Computed values

According to r2SCAN+rVV10, C18H28F6O6Zn [P-1] has a ΔE_hull of 205 meV atom⁻¹, a cohesive energy of 4.43 eV per atom and a mass density of 1.65 g/cc.